DFT results

- YWO4 in C2/c: r²SCAN density of states within about 0.4 eV of the Fermi energy 0.436 states/eV per atom